Calculated properties

Task: estimate the ωB97X-D3(BJ) result for gaseous CHF2CHF⁻ (singlet, in loosely held pieces, anion of: 1,2,2-trifluoroethyl radical).
Answer: minimum C-F distance 1.365 angstrom, C–C interatomic distance 1.324 angstrom and minimum C-H distance 1.085 angstrom